DFT results

Task: estimate the PET-OMAD-S (machine-learned potential) result for MgTiAg4 (space group Cmmm).
Answer: E_form -0.1 eV per atom

Q: What does r2SCAN meta-GGA give for Hf2Pd3Pt3 (space group Fmmm)?
A: The E_form is -1.0 eV per atom.

Q: What does DFT-LDA give for NaLiCd3O4 (space group Cm) (remark: doubtful: it includes the strain energy of another functional's geometry)?
A: The E_form is -1.4 eV per atom.

Q: What does r2SCAN meta-GGA give for MgNa2SnS4 (space group I-4)?
A: The E_form is -1.2 eV per atom.

Q: What does GGA-PBEsol give for Be4TeSe3 (space group Amm2)?
A: The E_form is -0.6 eV per atom.

Task: estimate the PET-OMat-S+D3(BJ) (machine-learned potential) result for BaAg2SiSe2S2 (space group Fmm2).
Answer: E_form -0.9 eV per atom

Q: What does GGA-PBEsol give for Ti2RuAgAl2 (space group P-6m2)?
A: The E_form is -0.4 eV per atom.

Q: What does DFT-LDA give for BaCuSn (space group P4/nmm)?
A: The E_form is -0.4 eV per atom.

Q: What does r2SCAN meta-GGA give for LuTiSbO6 (space group P312)?
A: The E_form is -2.8 eV per atom.

Task: estimate the MACE-MPA-0 (machine-learned potential) result for YMn2Ga2C (space group P4/mmm).
Answer: E_form -0.4 eV per atom

Q: What does r2SCAN meta-GGA give for YSc3S4 (space group Pm-3m)?
A: The E_form is -2.1 eV per atom.

Task: estimate the optB88-vdW result for La2Ga2O2Se3S (space group Pmc21) (remark: doubtful: it includes the strain energy of another functional's geometry).
Answer: E_form -2.0 eV per atom